We ran the study of a defect (r2SCAN, against HSE06's band edges) on silver at an interstitial site in sinoite (Si2ON2) and found that its defect's formation energy in mid-gap, under the growth that favours it is 2.56 eV and its interstitial's formation energy in mid-gap, from its element is 2.56 eV.
We ran r2SCAN on the (100) facet of orthorhombic Pd3CuGa [Cmmm] and found that its surface energy is 1.55 J/m2.
When the (210) facet of FeSi-type OsSi [P213] is calculated with r2SCAN, the surface energy is 2.53 J/m2.
We ran r2SCAN+rVV10 on orthorhombic MgAuZn [Pnma] and found that its energy of formation is -0.39 eV/atom.